Simulation summary

Formula  System  Functional  Remark  Transition-state energy relative to that on the clean surface, both referenced to the gas phase [eV]
reaction Ir(EtCp)(CO)2* → Ir(CO)2* + (EtCp)* on Ir(111) precovered with 5.6 CO per nm²  1.61 nm² cell  optB88-vdW//rev-vdW-DF2  the same calculation in rev-vdW-DF2 missed its lab check on clean surfaces' barriers; it binds differently on the clean surface  0.74
reaction Ru(C2H5)Cp(CO)2* → Ru(C2H5)Cp(CO)* + CO* on Ru(10-15) precovered with 11.8 H per nm²  1.69 nm² cell  optB88-vdW//rev-vdW-DF2  the same calculation in rev-vdW-DF2 missed its lab check on clean surfaces' barriers; the saddle has no imaginary mode on a rigid slab; it binds differently on the clean surface  1.48
RhCl(PF3)2* dissociation to Rh(PF3)2* + Cl* on Al/Rh(111) with 11.4 Al atoms/nm²  1.57 nm² cell  optB88-vdW//rev-vdW-DF2  the same calculation in rev-vdW-DF2 missed its lab check on clean surfaces' barriers; the surface itself rearranges; counts from the reactant's rearranged layer; the top may be too high, as its layer is in a higher form than the reactant's; the search may have missed a lower arrangement of the layer; the clean surface's value is doubtful  -1.19
HI* → H* + I* on N(CH3)2-precovered Mo(110) (4.5 N(CH3)2/nm²)  1.12 nm² cell  r2SCAN+rVV10//rev-vdW-DF2  the same calculation in rev-vdW-DF2 missed its lab check on clean surfaces' barriers; the layer rearranges into a higher form than its reference, and a lower one may exist; the clean surface was searched harder than the layer; the saddle is mainly another motion than the bond's breaking; the clean surface's value is doubtful  0.76